Calculated properties

Crystal & Space group & Case & Method & Remark & Result & observed \\
\hline
ScTi5Co6 & C2/m & - & PBEsol+DMFT & - & maximum long-time d-shell magnetic moment in the paramagnetic phase 0.449 Bohr magnetons; largest instantaneous d-shell magnetic moment 1.624 Bohr magnetons & - \\
monoclinic Y$_6$GeTe$_3$Se$_2$ & C2/m & - & PBEsol & - & Θ$_D$ (elastic) 288.6 K & - \\
rhombohedral Zr$_2$V$_3$W & R$\bar{3}$m & neutral Zr-on-vanadium antisite (Zr$_\text{V}$), 24-atom cell, chemical potentials of the pure elements & BEEF-vdW & doubtful: it includes the strain energy of another functional's geometry & E$_{form}$ 0.96 eV & - \\
full-Heusler VCo$_2$Ga & - & (110) surface plane, slab thickness = 8.0 Å & PBEsol & - & surface formation energy 2.24 J/m^2 & - \\
trigonal Se & - & Ag substitutional (AgSe), dopant: Ag, 11.1% & r2SCAN+D3(BJ)-ATM & doubtful: a missing or small moment may come from starting with too little spin, or none & calculated energy gap between occupied and unoccupied states 0.000 eV & - \\
rhombohedral In$_3$Al$_4$P$_4$Sb$_3$ & R3m & neutral Al vacancy defect (VAl) (site 2 of 4), 42-atom supercell & PBEsol & - & mean density of states in a window of roughly ±0.4 eV centred on E$_F$ 0.198 states/eV per atom & - \\
monoclinic CdSnBeSe$_3$ & P2$_1$/m & - & PET-OMat-S (machine-learned potential) & - & G$_{VRH}$ 12.88 GPa; E$_{VRH}$ 33.01 GPa; max. Γ phonon freq. (computed cell) 511.3 1/cm; polycrystalline Poisson's ratio ν (Hill average) 0.282; polycrystalline P-wave velocity 2.898 km s⁻¹; transverse elastic wave velocity in the polycrystal 1.598 km s⁻¹ & - \\
Cu2CdSiTe4 & Pmn21 & - & SevenNet-l3i5+D3(BJ) (machine-learned potential) & - & incompressibility 54 GPa & - \\
HfZn3AlGa2 & C2/m & - & SevenNet-0 (machine-learned potential) & - & transverse elastic wave velocity in the polycrystal 2.064 km s⁻¹; Θ$_D$ (elastic) 261.3 K & - \\
WCr2 & P63/mmc & (10-10) surface, 8.2 Å film & r2SCAN & - & ⟨d$_{NN}$⟩ 2.365 Å; slab thickness between the outermost nuclei 7.027 Å; minimum atomic pair distance r$_{min}$ 2.015 Å & - \\
Mg3ZnGa4 & P-1 & neutral Zn vacancy, 32-atom cell & HSE06 & - & mean density of states in a window of roughly ±0.4 eV centred on E$_F$ 0.305 states/eV per atom & - \\
trigonal SnNi$_2$Se$_3$ & P$\bar{3}$m1 & (0001) surface plane, slab thickness = 5.1 Å & r2SCAN & - & surface formation energy 0.30 J/m^2 & - \\
Cu2In2Te3S & C2 & - & r2SCAN & - & ΔH$_{mix}$ relative to CuInS$_2$ (I$\bar{4}$2d) and CuInTe$_2$ (I$\bar{4}$2d) 21.64 meV/atom & - \\
hexagonal Pt$_3$Al$_2$ & P6$_3$/mmc & (0001) surface plane, slab thickness = 19.4 Å & PET-OMat-S (machine-learned potential) & - & surface formation energy 0.78 J/m^2 & - \\
monoclinic Sc$_2$PtSn & P2$_1$/m & - & HSE06 & doubtful: it includes the strain energy of another functional's geometry & E$_f$ -1.12 eV/atom & - \\
corundum-type V$_2$O$_3$ & - & - & PBEsol & - & mean density of states in a window of roughly ±0.4 eV centred on E$_F$ 0.514 states/eV per atom; spin polarization near the Fermi level 22.56 %; largest local magnetic moment (spin contribution) 0.868 Bohr magnetons & ordered moment 1.2 μB (for V) \\
monoclinic Ga$_2$AlAs$_2$Sb & Pm & neutral As vacancy defect (VAs) (site 2 of 4), 24-atom cell, chemical potentials of the pure elements & PET-OMat-S (machine-learned potential) & - & E$_{form}$ 3.32 eV & - \\
L21 GdAu$_2$In & - & (110) surface plane, slab thickness = 9.8 Å & PBEsol & - & surface formation energy 1.06 J/m^2 & - \\
Hf2MoN3 & P-6m2 & O substituting for N (site 3 of 3), 1 in 24 & HISS & - & mean density of states in a window of roughly ±0.4 eV centred on E$_F$ 0.353 states/eV per atom & - \\
rhombohedral CaZnSbH & R$\bar{3}$m & (11$\bar{2}$0) surface plane, slab thickness = 8.6 Å & HISS+SOC & - & calculated minimum direct band gap 1.966 eV & - \\
tetragonal MgIrGe & P4/nmm & (100) surface plane, slab thickness = 12.2 Å & r2SCAN & - & surface formation energy 1.35 J/m^2 & - \\
orthorhombic Ba$_2$Cu$_3$O$_5$ & Cmmm & (100) surface plane, slab thickness = 5.9 Å & HSE06 & doubtful: it includes the strain energy of another functional's geometry & surface formation energy 0.56 J/m^2 & - \\
tetragonal Ca$_6$VS$_7$O & I4mm & - & r2SCAN & - & largest local magnetic moment (spin contribution) 1.027 Bohr magnetons & - \\
monoclinic Y$_4$Si$_3$GeO$_{14}$ & P2$_1$ & - & PBEsol & - & incompressibility 151 GPa & - \\